Computed values

Task: estimate the r²SCAN+rVV10 result for layered hexagonal (held flat) BeO with Mg on 4.17% of the cation sites (stress-free, one quasi-random Be46Mg2O48 cell).
Answer: effective coordination number of Be 3.0, mean bond length of Be 1.558 Å, effective coordination number of Mg 3.5, mean bond length of Mg 1.854 Å, effective coordination number of O 2.9 and mean bond length of O 1.560 Å

Task: estimate the r²SCAN+rVV10 result for polar orthorhombic (Pca21) Hf0.5Zr0.5O2 with Be on 3.12% of the cation sites and compensating vacancies on 1.56% of the O sites (clamped to the polar phase's (111) plane at 0% biaxial strain, in its own lowest orientation, one quasi-random Zr16Hf15BeO63 cell).
Answer: effective coordination number of Be 3.0, mean bond length of Be 1.565 Å, effective coordination number of Hf 6.7, mean bond length of Hf 2.128 Å, effective coordination number of Zr 6.6 and mean bond length of Zr 2.142 Å